First-principles data

1. CaRhBi2 (P4/nmm): r2SCAN+rVV10 formation energy -0.56 eV per atom
2. FeCe3C3 (P63/m, #176): DFT-r2SCAN formation energy -0.22 eV per atom
3. CuAu4 (R-3m), (0001) surface: DFT-r2SCAN work function 5.25 eV
4. Cd9Hg2Sr (I41/amd, #141): DFT-r2SCAN volume 23.3 Å³ per atom
5. WScO4 (P2/c, #13): r2SCAN+U volume 11.4 Å³ per atom
6. Mn6GeSi (C2/m): DFT-r2SCAN bulk modulus 63 GPa
7. VSi2O6(110) (C2/c, #15): r2SCAN+U adsorption energy of H2O on a metal or metalloid ion -1.00 eV, adsorption energy of NH3 on a metal or metalloid ion -1.08 eV, adsorption energy of H2O on a metal or metalloid ion less that of NH3 0.09 eV
8. löllingite-type ruthenium diarsenide: DD-r2SCANH with spin-orbit coupling calculated band gap 0.80 eV [experiment: optical gap 0.8 eV (300 K, direct, approximate)]
9. NbZr26P27 (Fm-3m, #225): DFT-r2SCAN volume 18.4 Å³ per atom
10. Ca5Ir19P12 (P-62m): DFT-r2SCAN density 12.88 g/cm³, energy above competing phases -10 meV/atom, cohesive energy 5.98 eV/atom, states at Fermi level 0.34 per eV per atom
11. LuO2H (R-3m): DFT-HSE06 formation energy -2.63 eV per atom
12. Ni12SiAs3 (P4/mmm, #123): DFT-r2SCAN (remark: the magnetic order is undecided) net magnetic moment 0.06 μB per atom
13. Ag3SbS4(010) (Pmn21, #31): DFT-r2SCAN ionization potential 5.78 eV
14. Be4TaZr (F-43m, #216): DFT-r2SCAN volume 12.3 Å³ per atom
15. zircon-type scandium phosphate, Be in an interstitial position: r2SCAN, against HSE06's band edges defect's donor level, below the conduction-band bottom 1.29 eV, defect's acceptor level, above the valence-band top 6.00 eV, defect's deepest level, from the nearer band edge 1.29 eV
16. wolframite nickel tungstate(010), on: cation: DFT-r2SCAN adsorption energy of H2O on a metal or metalloid ion -0.98 eV, adsorption energy of NH3 on a metal or metalloid ion -1.24 eV, adsorption energy of H2O on a metal or metalloid ion less that of NH3 0.26 eV